Computed values

Task: estimate the RPBE on r2SCAN geometries result for the recoil ejection of HfF from the surface of clean amorphous HfO2 after replacing O with 2 F at 7.5 nm⁻² (outward normal recoil of the whole HfF group, 1 Hf-O and 5 Hf-F bonds to the surface, Hf 2.21 Å below the highest atom, 1.19 nm² cell at 0 K) (remark: not checked against measurements; a learned potential made the glass).
Answer: frozen-atom removal energy (to take neutral HfF far away with every atom frozen) 19.02 eV

Q: What does RPBE on r2SCAN geometries give for the recoil ejection of Cl from the surface of rearranged form of amorphous Al2O3 with OH, then modified (added HCl: 0.9 per nm²) (kick along the outward normal to the Cl atom, which has 1 Cl-Al bond to the surface and lies 0.34 Å below the highest atom, 1.11 nm² cell at 0 K) (remark: not checked against measurements; a learned potential made the glass)?
A: The frozen-atom removal energy (to take neutral Cl far away with every atom frozen) is 5.12 eV.

Q: What does HSE06 on r2SCAN geometries give for the recoil ejection of GeHSiCl3 from the surface of (100) face of Si0.5Ge0.5, 2×1 reconstructed and covered with one hydrogen per dimer atom, after gaining 3.3 HCl units per square nanometer (Ge at z_top − 3.46 Å (z_top = highest atom), GeHSiCl3 kicked as one unit along the outward normal, bonded to the surface via 1 Ge-Ge and 1 Ge-Si, A = 1.22 nm², T = 0 K) (remark: not checked against measurements)?
A: The frozen-atom removal energy (to take neutral GeHSiCl3 far away with every atom frozen) is 4.18 eV.

Task: estimate the PBEsol on r2SCAN geometries result for the recoil ejection of Br from the surface of bare buckled-dimer Si(100)-p(2×2) + Br (3.4 nm⁻²) (Br recoil perpendicular to and away from the surface, outermost site, 1 Br–Si surface bond, cell area 1.18 nm², 0 K) (remark: the same calculation in r2SCAN missed its lab check on differences between elements' cohesive energies).
Answer: frozen-atom removal energy (to take neutral Br far away with every atom frozen) 3.80 eV